{"compound": "WMoS2Se2", "space_group": "#187", "system": "+2% strain along [1-100], no Poisson relaxation", "method": "PBE+D3(BJ)", "remark": "doubtful", "static dielectric constant": 13}